Computed values

HSE run on Mg2Cd3SeS4 in Cm, #8 (remark: doubtful: it includes the strain energy of another functional's geometry) finished: mixing enthalpy with respect to Cm Mg2Cd3Se5 and Cm Mg2Cd3S5 = 10.45 meV per atom